## NbAl3 in I4/mmm, Pt migration by the vacancy mechanism, on Al's site, paired with a vacancy of Al
RPBE on r²SCAN geometries results
remark: not checked against measurements; activation energies built on it missed their lab check
barrier to long-range 3D migration: 2.00 eV
highest saddle-point energy for solute jumps, relative to the most stable solute–vacancy pair: 2.00 eV

## Si(100)-(2×1) with every dimer capped by one OH and one H, the OH groups aligned on one side of the row, C atom (in a molecule with no bond to the surface; bonded to 2 O and C) of intact adsorbed EtCOOH, adsorption density 0.85 nm⁻²
r²SCAN ΔSCF on r²SCAN+rVV10 geometries results
remark: not checked against measurements; the surface is metastable, as it has a lower form; at best metastable, as a reacted form is lower
initial-state part of the C 1s shift (relative to C bonded to 2 O and C in gaseous EtCOOH): 0.29 eV

## amorphous In-Zn-O with In:Zn = 1:5, O atom (bonded to 1 In and 3 Zn; 3.58 Å from the defect) at two interstitial H from a split H2 (charge 0; as one H on metal and a hydroxyl; the metals nearest to either H are Zn at 1.7 Å, Zn at 1.7 Å, Zn at 2.3 Å, Zn at 2.4 Å and Zn at 2.6 Å)
HSE06 on r²SCAN geometries results
remark: such values missed their lab check; a learned potential made the glass
¹⁷O NMR quadrupolar coupling parameter C_Q: -2.70 MHz

## quartz (SiO2) in P3221, S_O-Hf_Si complex, charge -1, spin 1/2, about C1 symmetry, nucleus: O with 2 Si at 1.59 to 1.64 Å, 3.82 Å from the atom with the most spin
r²SCAN on HSE06 geometries results
remark: this charge is never the stable one
quadrupolar coupling constant χ of oxygen-17: -4.78 MHz
net unpaired spin inside the atomic Voronoi polyhedron: 0.037 electrons

## NiCl2 (10-14) with one NiCl2 unit added, added Ni atom (originally bonded to 4 Cl) carrying 2 C2H5 (the surface has 2 Cl fewer), 1.44 nm² supercell
r²SCAN+rVV10 results
atoms-in-molecules (AIM) Bader charge of Ni: 0.59 e
total Bader charge on the ligands: -0.29 e
outward relaxation of the Ni atom: 0.19 Å
shortest surface bond of the Ni atom: 2.41 Å
number of bonds still linking the Ni atom to the surface: 2

## zinc-blende GaSb in F-43m, C on Sb's site, charge -1
r²SCAN + T-matrix results
remark: not checked against measurements; the defect's scattering is probably a little low; a charged defect's resonance can depend on the cell's size
frequency of the lowest phonon-scattering resonance, sharp or broad, determined from scattering phase shifts: 2.6 THz

## C-type Sc2O3, Pd_Sc defect, Wyckoff 8a site, 6-fold coordinated by O, mean neighbour distance 2.12 Å
DD-RSH-CAM results
remark: a charge may not be stable
PL band width W(300 K) for electron capture by the 0 state: 0.86 eV

## wurtzite AlN in P63mc, Ni on Al's site, charge -2, spin 1/2, about Cs symmetry, nucleus: N with 3 Al at 1.81 to 1.83 Å and 1 Ni at 2.07 Å, 2.07 Å from the atom with the most spin, mean of 2 alike
HSE results
principal component of A(¹⁴N) with the smallest absolute value: 0.83 MHz
nitrogen-14 hyperfine interaction tensor eigenvalue with the middle absolute value: 1.76 MHz
¹⁴N hyperfine A-tensor eigenvalue with the largest absolute value: 4.35 MHz
part of the ¹⁴N hyperfine constant a_iso due to core-electron spin polarization: -0.52 MHz

## adsorbate-free Ag(111), O atom (in ClMoO2; bonded to Mo) of the adsorbed product of the step MoO2Cl2 → MoO2Cl* + Cl*, adsorption density 0.87 nm⁻²
r²SCAN ΔSCF on r²SCAN+rVV10 geometries results
remark: not checked against measurements; the product may have lower forms
ΔBE(O 1s) vs. O bonded to Mo in MoO2Cl2(g) (adsorbate-free surface work function Φ added): -3.99 eV
O 1s BE shift, initial-state part (adsorbate-free surface WF added, reference: O bonded to Mo in gas-phase MoO2Cl2): -0.92 eV
electronic relaxation part of the work-function-corrected oxygen 1s XPS shift vs. O attached to Mo in MoO2Cl2 vapour (Φ of the adsorbate-free surface added): -3.07 eV

## amorphous In-Zn-O with In:Zn = 1:2, O atom (bonded to 1 In and 3 Zn; to 4 Zn without the defect; 2.11 Å from the defect) at an O vacancy (charge +2; the missing O was bonded to 1 In and 3 Zn; nearest metals Zn at 1.6 Å, Zn at 2.2 Å, Zn at 2.2 Å, In at 3.2 Å and In at 3.3 Å)
LAK on r²SCAN geometries results
remark: such values missed their lab check; a learned potential made the glass; includes a lasting rearrangement of the glass
¹⁷O NMR quadrupolar coupling parameter C_Q: 1.92 MHz

## CuAl2 in I4/mcm, randomly placed Mg atoms on Al sites, 6.2 defects per 100 lattice sites, i.e. 9% of the Al sublattice
GGA-PBEsol results
g(EF), electronic density of states per atom at the Fermi level: 0.35 states/(eV atom)

## InAl3As4 in P-43m, Cd_Al defect, ordered alloy
HSE results
remark: a less sure level; not checked against measurements
(−/0) charge transition level above the VBM: 0.31 eV
(−/0) charge transition level below the CBM: 1.84 eV

## amorphous In-Ga-Zn oxide (In:Ga:Zn = 1:3:6), O atom (of a hydroxyl; neighbours Zn at 2.01 Å (which has 5 O), Ga at 2.06 Å (6 O); H at 0.967 Å; 0.97 Å from the defect) at interstitial H (charge -1; as a hydroxyl; nearest metals Zn at 2.5 Å, Ga at 2.5 Å, Zn at 2.5 Å, Ga at 2.7 Å and Zn at 3.0 Å)
r²SCAN ΔSCF results
remark: a learned potential made the glass; metals trap two of the electrons, and in HSE06 such forms are almost never as stable as charge +1; includes a lasting rearrangement of the glass; without the cell's charged background, about 0.2 eV higher per unit of positive charge
ΔBE(O 1s) relative to the O mean in the defect-free film: 0.61 eV

## CH2CHC* → CHCHC* + H* on η2-CuAl(001) (Al/Cu-terminated, axis convention b < c < a)
harmonic transition-state theory on r²SCAN+rVV10//rev-vdW-DF2 results
remark: the same calculation in rev-vdW-DF2 missed its lab check on barriers
log10(kf/s⁻¹) at 200 °C: -0.2
log10(kf/s⁻¹) at 300 °C: 2.2
log10(kf/s⁻¹) at 400 °C: 3.8
log10 of the backward rate constant in site⁻¹ s⁻¹ at 300 °C and unit coverages: 6.5

## methanol/Re(0001) adsorption system with a clean substrate surface, undissociated, 0.95 molecules/nm²
vdW-DF2 results
remark: the same calculation in r2SCAN+rVV10 missed its lab check
binding energy to the surface (negative if bound): -0.56 eV

## C2H5 on C2H5-precovered Ru(0001) (precoverage 4.9 nm⁻²), supercell area of 1.02 nm²
r²SCAN+rVV10//rev-vdW-DF2 results
remark: the same calculation in rev-vdW-DF2 missed its lab check on clean surfaces; the layer has a lower arrangement that the search missed
formation energy relative to CH4(g) and H2(g): 1.13 eV
change in adsorbate binding energy from the clean surface (positive = weakened, negative = strengthened): 0.41 eV

## anatase TiO2, vanadium substitutional on Ti, total magnetic moment 1 μB for q = 0 and 2 μB for q = -1
HSE results
(−/0) charge transition level above the VBM: 2.95 eV
(−/0) charge transition level below the CBM: 0.72 eV

## amorphous GeO2, reaction Ge-O + CH3OH → Ge-OCH3 + H-O of one molecule with one Ge-O bond, at one 1.74 Å bond picked as typical, with the attacked Ge bonded to 4 O, and the leaving O to 2 Ge at an angle of 126° to the bond
transition-state theory on r²SCAN+rVV10 results
remark: not checked against measurements; a learned potential made the glass; other bonds change too; may be several orders of magnitude too high; the highest of 2 saddles; includes the molecule's move from another atom, where it may react more easily; no tunnelling or back reaction
log₁₀ k (k in s⁻¹, from the reactant complex, 25 °C): -9.0

## elementary step Al(CH3)3Cl(ads) + ZrCl3(ads) → Al(CH3)2Cl(ads) + Zr(CH3)Cl3(ads) on Al-terminated D0_23 ZrAl3(110)
harmonic transition-state theory on RPBE//rev-vdW-DF2 results
remark: the path's real top is probably higher; only an estimate, as no saddle converged
common logarithm of the rate constant of the forward reaction in s⁻¹ per site, at 200 °C and unit coverages: 10.1
common logarithm of the rate constant of the forward reaction in s⁻¹ per site, at 300 °C and unit coverages: 10.5
common logarithm of the rate constant of the forward reaction in s⁻¹ per site, at 400 °C and unit coverages: 10.8
log10 of the backward rate constant in site⁻¹ s⁻¹ at 300 °C and unit coverages: 5.9

## Sc(CH3NCH2)(N(CH3)2) adsorbed on Sc/Si-terminated ScSi(010) (axes c < a < b)
rev-vdW-DF2 results
shortest Sc–Si bond length between adsorbate and surface: 2.60 Å
nearest-neighbour distance from adsorbate Sc to surface Sc: 3.20 Å
shortest C–Sc bond length between adsorbate and surface: 2.46 Å
shortest N–Sc bond length between adsorbate and surface: 2.19 Å
longest Sc-C bond length in the adsorbate: 2.70 Å
longest Sc-N bond length in the adsorbate: 2.16 Å

## *CHCHCHCH → *CHCHCH + *CH on the Al-terminated (10-11) facet of Ni2Al3
harmonic transition-state theory on RPBE//rev-vdW-DF2 results
log10(kf/s⁻¹) at 200 °C: 3.7
log10(kf/s⁻¹) at 300 °C: 5.4
log10(kf/s⁻¹) at 400 °C: 6.6
log10 of the backward rate constant in site⁻¹ s⁻¹ at 300 °C and unit coverages: -6.3

## single-layer GaSe-structured InS atop a polar single layer of α-In2Se3-structured Ga2Se3, 1×1 on 1×1 cells, the polar layer strained to fit, as the polar layer's dipole switches from away from GaSe-type InS to toward it
optB86b-vdW results
remark: not checked against measurements; sensitive to the choice of valence shells
energy change per unit area: 0.74 meV/Å^2

## zinc-blende SiGe, O_i-F_i complex, an ordered alloy, charge 0, spin 1/2, about Cs symmetry, nucleus: Ge with 4 Si at 2.40 Å, 3.83 Å from the atom with the most spin
r²SCAN on HSE06 geometries results
remark: this charge is never the stable one; sensitive to the k-mesh; the isotropic part lacks core polarization
isotropic hyperfine coupling A_iso of the ⁷³Ge nucleus: -13.3 MHz
anisotropic ⁷³Ge hyperfine coupling constant b (A∥ = a + 2b): -2.71 MHz

## gas-phase oxidative addition CuCp + SiH2Cl2 → Cu(SiH2Cl)CpCl
ωB97X-D3(BJ) results
remark: a species has a lower, rearranged form; the bond is only partly broken in the product
ΔrS(298 K, 1 bar): -153.8 J/(mol K)
ΔZPVE from reactants to products: 5.1 kJ mol⁻¹